{"formula": "wurtzite MgSe", "sg": "P63mc", "xc": "DD-r²SCANH with spin-orbit coupling", "smallest vertical gap relative to the band gap E_g, both from DD-r2SCANH [eV]": 0.00}
{"formula": "Mg4Nb2O9", "sg": "P-3c1", "xc": "DD-r²SCANH with spin-orbit coupling", "smallest vertical gap relative to the band gap E_g, both from DD-r2SCANH [eV]": 0.00}